r2SCAN meta-GGA gives Mg3Pt2Sn4 (space group C2/m) a DOS within ~0.2 eV of E_F of 0.324 states/eV per atom.
DFT-LDA predicts that Al₂W₃Mo₂Ta (space group C2, #5) (biaxial ε_∥ = -1.5%, (001) plane) has a DOS within ~0.2 eV of E_F of 0.300 states/eV per atom.
rev-vdW-DF2 predicts that NbHfSe₂Te₂ (space group C2/m, #12) (biaxial ε_∥ = -0.5%, (100) plane) has a DOS within ~0.2 eV of E_F of 0.493 states/eV per atom, a strain energy of 0.507 meV atom⁻¹ and a mean biaxial stress (tension positive) of -0.567 GPa.
r2SCAN+rVV10 gives Al₃PtNi₂ (space group P3m1, #156) a DOS within ~0.2 eV of E_F of 0.459 states/eV per atom.
GAM predicts that alpha-elemental tantalum (ε_biax = +1% in the (111) plane, all other strains zero) has a DOS within ~0.2 eV of E_F of 1.349 states/eV per atom, a Fermi-surface average of v_F of 5.434 10⁵ m/s, a strain energy of 5.043 meV atom⁻¹ and a mean biaxial stress (tension positive) of 4.690 GPa.
r2SCAN+D3(BJ)-ATM gives TiZr₂S₂Se₄ (space group P3m1, #156) (biaxial ε_∥ = -2%, (0001) plane) a DOS within ~0.2 eV of E_F of 0.111 states/eV per atom, a strain energy of 9.016 meV atom⁻¹ and a mean biaxial stress (tension positive) of -3.006 GPa.
WC gives Sc₄AsSe₃ (space group Cmmm, #65) (ε = +3% along [010], all other strain components zero) a DOS within ~0.2 eV of E_F of 0.519 states/eV per atom.
r2SCAN+D3(BJ) predicts that CuCaAsF (space group P4/nmm, #129) (uniaxial strain ∥ [100]: +0.5%) has a DOS within ~0.2 eV of E_F of 0.394 states/eV per atom, a strain energy of 0.219 meV atom⁻¹ and a uniaxial stress σ (positive in tension) of 0.284 GPa.
DFT (PBEsol) predicts that Ag₄SrGe₃ (space group P4/mmm, #123) has a DOS within ~0.2 eV of E_F of 0.364 states/eV per atom.
HISS gives Ag₂Ni₂CoRh (space group Cm, #8) a DOS within ~0.2 eV of E_F of 0.274 states/eV per atom, a spin polarization near E_F of -14.44 % and a largest single-site spin moment (m_max) of 2.047 μ_B.
TPSS gives ScTiPd6 (space group P4/mmm) (+2% biaxial strain in the (001) plane) (remark: doubtful) a DOS within ~0.2 eV of E_F of 0.456 states/eV per atom.
AM05 predicts that Ga₂Ag₃Sr (space group P6/mmm, #191) has a DOS within ~0.2 eV of E_F of 0.475 states/eV per atom.